DFT results

We ran RPBE on a (311)-oriented slab of metallic rhodium (Rh) (roughly 11 angstroms thick) and found that its work function is 4.47 eV.
We ran GGA-PBEsol on the (001) surface of Ni2GeSi [P21] (4.6 Å film) and found that its work function is 4.65 eV.
We ran GGA-PBEsol on the PdTiSi<sub>2</sub>(010) surface [Pmn2<sub>1</sub>] (d<sub>slab</sub> = 5.7 Å) and found that its work function is 4.63 eV.
We ran r2SCAN meta-GGA on the In<sub>2</sub>Ni(101) surface [I4/mcm] (d<sub>slab</sub> = 6.3 Å) and found that its work function is 4.32 eV.
We ran GGA-PBEsol on the (110) surface of InTe [Fm-3m] (13.1 Å film) and found that its work function is 4.37 eV.
We ran GGA-PBE on the D023 titanium trialuminide(100) surface (d<sub>slab</sub> = 7.8 Å) and found that its work function is 4.36 eV.
When the GeSi<sub>3</sub>C<sub>3</sub>Sn(11-20) surface [P3m1] (d<sub>slab</sub> = 5.1 Å) is calculated with PBEsol+D3, the work function is 4.74 eV.
When a (0001)-oriented slab of NiIr<sub>2</sub> (around 13 Å thick, {111} surface in the parent cubic setting) is calculated with GGA-PBEsol, the work function is 5.84 eV.
We ran rev-vdW-DF2 on the cubic zirconium mononitride(001) surface (d<sub>slab</sub> = 9.1 Å) and found that its work function is 2.41 eV. In the lab, ZrN (Fm-3m) shows a work function of 3.9 eV.
When the NbHfC<sub>2</sub>(11-20) surface [R-3m] (d<sub>slab</sub> = 4.8 Å) is calculated with GGA-PBE, the work function is 3.76 eV.
We ran GGA-PBEsol on the (010) surface of TiNbSi4 [Amm2] (3.5 Å film) and found that its work function is 4.70 eV.
When a 2D sheet of TiHfS<sub>2</sub>Se<sub>2</sub> (at an in-plane biaxial strain of -1.6%) is calculated with revTPSS, the work function is 5.43 eV.
We ran GGA-PBEsol on the TiZr<sub>2</sub>HfN<sub>2</sub>(010) surface [Amm2] (d<sub>slab</sub> = 7.6 Å) and found that its work function is 3.38 eV.
When a 2D sheet of Fe<sub>2</sub>PCl [P4mm] (4-layer-thick film) is calculated with rev-vdW-DF2 (remark: doubtful), the work function is 5.61 eV.
We ran GGA-PBE on the (11-20) surface of CoCuSi4 [R-3m] (7.7 Å film) and found that its work function is 4.52 eV.
We ran r2SCAN meta-GGA on the (001) surface plane of potassium metal (K) [Im-3m] (d<sub>slab</sub> = 10.4 Å) and found that its work function is 2.25 eV. Experimentally, K (bcc, Im-3m) has a work function of 2.24 eV.